{"formula": "Ni2InSb", "sg": "Pmn21", "case": "(100) surface, 3.8 Å film", "xc": "PBEsol", "density of states within about 0.2 eV of the Fermi level [states/eV per atom]": 0.728}
{"formula": "Ti3CN2", "sg": "#71", "case": "(001)-oriented surface, 18.2 Å thin film", "xc": "PBE", "density of states within about 0.2 eV of the Fermi level [states/eV per atom]": 0.381}